Simulation summary

formula, space group, theory, distance to the next valence band [eV]
O3 Pb1 Ti1, "P2/c, no. 13", r2SCAN, 0.88
C14H16F2N2O3, "P-1, no. 2", r²SCAN+rVV10, 0.11
Rb2Ag4S3, C2/m, r2SCAN, 0.23
AlOF, P21/c, r2SCAN, 0.23